First-principles data

- ZnMgLa₂N (P4/mmm): HISS calculated band gap 0.00 eV
- Ta₂Se₃ (P2₁/m), +2.4% biaxial strain in the (100) plane: HSE06 hybrid DFT calculated band gap 0.00 eV
- GaCl (C2/m), +3.6% shear strain between [100] and [010]: rVV10 (remark: doubtful: it relaxed to a cell whose proportions differ from the given one's by over 8%) calculated band gap 0.00 eV
- InSiS₃ (P3̄1m), -1% biaxial strain in the (0001) plane: DD-r2SCANH calculated band gap 2.85 eV